{"formula": "Sn2AgLiTe2F2", "sg": "P-4m2", "xc": "PBEsol", "heat of formation [eV atom⁻¹]": -1.1}
{"formula": "Al2CoRh2MnTi2", "sg": "P-4m2", "xc": "HSE06", "heat of formation [eV atom⁻¹]": -0.7}
{"formula": "Ti5Ir7", "sg": "P-3m1", "xc": "SevenNet-l3i5 (machine-learned potential)", "heat of formation [eV atom⁻¹]": -0.6}
{"formula": "Ag2CaSrF8", "sg": "I422", "xc": "SevenNet-0 (machine-learned potential)", "heat of formation [eV atom⁻¹]": -2.5}
{"formula": "NiAg2CuIn2", "sg": "P3m1", "xc": "LDA", "remark": "doubtful: it includes the strain energy of another functional's geometry", "heat of formation [eV atom⁻¹]": 0.1}
{"formula": "IrWNb2O8", "sg": "Imm2", "xc": "LAK", "remark": "doubtful: it includes the strain energy of another functional's geometry", "heat of formation [eV atom⁻¹]": -2.2}
{"formula": "MnRu", "sg": "P4/mmm", "xc": "rMS-RPBEl", "heat of formation [eV atom⁻¹]": 0.0}
{"formula": "WC-type zirconium monotelluride", "xc": "rMS-RPBEl", "heat of formation [eV atom⁻¹]": -1.0}
{"formula": "Ag7Cu", "sg": "I4/mmm", "xc": "MS-PBEl", "remark": "doubtful: it includes the strain energy of another functional's geometry", "heat of formation [eV atom⁻¹]": 0.1}
{"formula": "NbTl3O4", "sg": "I-42m", "xc": "LDA", "remark": "doubtful: it includes the strain energy of another functional's geometry", "heat of formation [eV atom⁻¹]": -1.6}
{"formula": "Pt3V4Ti", "sg": "Cmmm", "xc": "RPA@r2SCAN", "heat of formation [eV atom⁻¹]": -0.5}
{"formula": "GaAl6ScAs8", "sg": "P3m1", "xc": "r²SCAN", "heat of formation [eV atom⁻¹]": -0.6}
{"formula": "YBi2S4Cl", "sg": "C2/m", "xc": "optB88-vdW", "remark": "doubtful: it includes the strain energy of another functional's geometry", "heat of formation [eV atom⁻¹]": -1.2}
{"formula": "Pb4CaSe5", "sg": "I4/m", "xc": "HSE06", "heat of formation [eV atom⁻¹]": -0.9}
{"formula": "PdCo2CrN", "sg": "P4/mmm", "xc": "LDA", "remark": "doubtful", "heat of formation [eV atom⁻¹]": -0.2}
{"formula": "PtSn2TaSe8", "sg": "P3m1", "xc": "PET-OMAD-S (machine-learned potential)", "remark": "doubtful: it includes the strain energy of another functional's geometry", "heat of formation [eV atom⁻¹]": -0.4}
{"formula": "LiNaK4B2P4", "sg": "Cm", "xc": "SevenNet-l3i5 (machine-learned potential)", "heat of formation [eV atom⁻¹]": -0.4}
{"formula": "Cd4PbS5", "sg": "R3m", "xc": "TPSS", "remark": "doubtful: it includes the strain energy of another functional's geometry", "heat of formation [eV atom⁻¹]": -0.5}
{"formula": "C30H20OS", "sg": "P-1", "xc": "LDA", "remark": "doubtful: it includes the strain energy of another functional's geometry", "heat of formation [eV atom⁻¹]": 0.0}
{"formula": "CoInAl2", "sg": "Cmcm", "xc": "LDA", "remark": "doubtful: it includes the strain energy of another functional's geometry", "heat of formation [eV atom⁻¹]": -0.2}
{"formula": "Ni3Pt2Ru3Mn2", "sg": "P4/mmm", "xc": "AM05", "remark": "doubtful: it includes the strain energy of another functional's geometry", "heat of formation [eV atom⁻¹]": 0.1}
{"formula": "NiInNa2F8", "sg": "P2/m", "xc": "LDA", "remark": "doubtful: it includes the strain energy of another functional's geometry", "heat of formation [eV atom⁻¹]": -2.5}
{"formula": "ordered SrMg0.5Cd1.5", "sg": "Cm", "xc": "PBEsol", "heat of formation [eV atom⁻¹]": -0.3}
{"formula": "Ni2Co3Ru", "sg": "Amm2", "xc": "PET-OMat-S (machine-learned potential)", "heat of formation [eV atom⁻¹]": 0.1}
{"formula": "SrBaGe4O6", "sg": "Amm2", "xc": "rSCAN", "remark": "doubtful: it includes the strain energy of another functional's geometry", "heat of formation [eV atom⁻¹]": -2.0}
{"formula": "CoIrVGe", "sg": "P4mm", "xc": "HSE06", "heat of formation [eV atom⁻¹]": -0.1}
{"formula": "ordered Ba0.5Sr0.5F", "sg": "R-3m", "xc": "MS-B86bl", "heat of formation [eV atom⁻¹]": -2.8}
{"formula": "NiInSb", "sg": "F-43m", "xc": "HSE06", "heat of formation [eV atom⁻¹]": -0.2}
{"formula": "RhCu3Al3", "sg": "R3m", "xc": "r2SCAN+rVV10", "remark": "doubtful: it includes the strain energy of another functional's geometry", "heat of formation [eV atom⁻¹]": -0.2}
{"formula": "NbMn2MgO6", "sg": "P1", "xc": "r2SCAN+rVV10", "heat of formation [eV atom⁻¹]": -2.6}
{"formula": "FeCaSrBaO6", "sg": "F-43m", "xc": "HSE06", "remark": "doubtful: it includes the strain energy of another functional's geometry", "heat of formation [eV atom⁻¹]": -2.0}
{"formula": "AuRuZr4", "sg": "P4/mmm", "xc": "r²SCAN", "heat of formation [eV atom⁻¹]": -0.5}